Simulation summary

rhombohedral ordered HgSe0.5Te0.5 (R-3m) by revPBE => D(E) averaged from about 0.2 eV below to about 0.2 eV above EF 0.602 states/eV per atom, average electron speed at the Fermi level 5.980 10⁵ m/s
rhombohedral Co3Rh (R-3m) by PW91 => D(E) averaged from about 0.2 eV below to about 0.2 eV above EF 1.246 states/eV per atom, average electron speed at the Fermi level 2.966 10⁵ m/s, spin polarization near EF -51.01 %, maximum atom-resolved spin moment 1.834 μ_B
hexagonal MoReTe4 (P-6m2) by rVV10 => D(E) averaged from about 0.2 eV below to about 0.2 eV above EF 0.581 states/eV per atom, spin polarization near EF 21.94 %, maximum atom-resolved spin moment 0.403 μ_B
tetragonal CaFe2P2 (I4/mmm) by PBEsol => D(E) averaged from about 0.2 eV below to about 0.2 eV above EF 0.411 states/eV per atom
hexagonal CdGeBi4P2 (P-6m2), under 3 GPa by PBEsol (remark: doubtful) => D(E) averaged from about 0.2 eV below to about 0.2 eV above EF 0.424 states/eV per atom
fcc Ti, -0.8% strain applied along the [110] axis by r²SCAN => D(E) averaged from about 0.2 eV below to about 0.2 eV above EF 1.510 states/eV per atom, average electron speed at the Fermi level 3.672 10⁵ m/s
trigonal ScTaSe2Te2 (P3m1), +2% [11-20] uniaxial strain, lateral dimensions fixed by rev-vdW-DF2 (remark: doubtful: the k-mesh, or the interpolation on it, may be too coarse) => D(E) averaged from about 0.2 eV below to about 0.2 eV above EF 0.650 states/eV per atom
SnTe2 (P63mc) by r2SCAN+D3(BJ) (remark: doubtful) => D(E) averaged from about 0.2 eV below to about 0.2 eV above EF 0.320 states/eV per atom